formula; symmetry; method; result
CdH10C8O12; P-1; r²SCAN+rVV10; "K/G 2.06; longitudinal sound velocity 4.71 km s⁻¹; transverse sound velocity 2.55 km s⁻¹; Debye sound velocity vD 2.85 km s⁻¹; Debye temperature 402 K; κph,min 1.2 W/mK"
Ni2PtZn4; No. 139; r2SCAN; "per-atom electron population of the occupied Ni(3d) states 9.1; occupied Ni 3d band center relative to the Fermi level -1.61 eV; per-atom electron population of the occupied Pt(5d) states 9.3; occupied Pt 5d band center relative to the Fermi level -4.27 eV; per-atom electron population of the occupied Zn(3d) states 10; occupied Zn 3d band center relative to the Fermi level -7.48 eV"
BaSn4; No. 139; r2SCAN; "minimum Sn–Sn interatomic distance 2.93 Å; nearest-neighbour Ba–Sn distance 3.70 Å"
Rb3KAs2O5; No. 8; r2SCAN; calculated minimum direct band gap 3.87 eV
TbBiBr6; No. 5; r²SCAN+rVV10 shifted to the HSE06 gap; "zero-frequency electronic refractive index 2.07; high-frequency dielectric constant 4.30; refractive index at 589 nm 2.16; long-wavelength birefringence 0.052; birefringence value (Δn) at λ = 589 nm 0.062; Abbe's number 16"
K3GaF6; R-3; r²SCAN shifted to the HSE06 gap; "energy at which direct absorption first reaches 1 per micrometre 8.82 eV; calculated offset of the absorption onset above the band gap 0.36 eV; energy at which direct absorption first reaches 10 per micrometre 9.22 eV; absorption coefficient at 589 nm from direct transitions 0.00 per μm; photovoltaic efficiency limit of a 0.5 μm film from direct optical transitions 0.0 %"
V6CN3; R3; r2SCAN; "CIELAB lightness 80; redness (a*) 2; CIELAB yellow-blue coordinate b* 1; C* 2"
Li5InCl8; No. 216; r2SCAN; CBM effective mass 0.46 m_e